Calculated properties

Within ωB97X-D3(BJ), the reactant complex of the gas-phase protolysis Ir(acac)(cod) + (CH3)2NNH2 → Ir(CH3N(CH3)NH)(cod) + Hacac (singlet; Hacac: acetylacetone (enol), acac: acetylacetonate, cod: 1,5-cyclooctadiene) is found to have a H-O distance (bond that the reaction forms) of 2.15 Å and a H-O Mayer bond order (bond that the reaction forms) of 0.02.
the gas-phase reaction Mo(CO)5 + B(OH)(OSiH3)2 → MoH(OB(OSiH3)2)(CO)5 (second reactant: a molecular model of boron's hydroxyl; surface modeled: silica) was studied in ωB97X-D3(BJ) (remark: the path may end in a higher isomer of the product), where its H-O distance (broken bond, in the product) equals 3.65 Å, its H-O Mayer bond order (broken bond, in the product) equals 0.00 and its Mo-H Mayer bond order (new bond in the product) equals 0.70.
the transition state of the gas-phase reaction MoCp2 + Si(OH)(CH3)(OSiH3)2 → MoH(OSi(CH3)(OSiH3)2)Cp2 (singlet path; second reactant: a molecular model of a silanol beside a methyl; surface modeled: a low-k organosilicate) was studied in ωB97X-D3(BJ), where its H-O distance (breaking bond) equals 1.22 Å, its H-O Mayer bond order (breaking bond) equals 0.40, its Mo-H distance (forming bond) equals 1.79 Å, its Mo-H Mayer bond order (forming bond) equals 0.45, its Mo-O distance (forming bond) equals 2.22 Å and its Mo-O Mayer bond order (forming bond) equals 0.27.
Within ωB97X-D3(BJ), the transition state of the gas-phase reaction MoCp2 + Si(OH)2(OSiH3)2 → MoH(OSi(OH)(OSiH3)2)Cp2 (singlet path; second reactant: a molecular model of a geminal silanol; surface modeled: silica) is found to have a H-O distance (breaking bond) of 1.20 Å, a H-O Mayer bond order (breaking bond) of 0.42, a Mo-H distance (forming bond) of 1.80 Å, a Mo-H Mayer bond order (forming bond) of 0.45, a Mo-O distance (forming bond) of 2.22 Å and a Mo-O Mayer bond order (forming bond) of 0.32.
Within ωB97X-D3(BJ), the transition state of the gas-phase reaction MoCp2 + SiF(OH)(OSiH3)2 → MoH(OSiF(OSiH3)2)Cp2 (singlet path; second reactant: a molecular model of a silanol beside a fluoride; surface modeled: silica) is found to have a H-O distance (breaking bond) of 1.20 Å, a H-O Mayer bond order (breaking bond) of 0.43, a Mo-H distance (forming bond) of 1.81 Å, a Mo-H Mayer bond order (forming bond) of 0.43, a Mo-O distance (forming bond) of 2.24 Å and a Mo-O Mayer bond order (forming bond) of 0.25.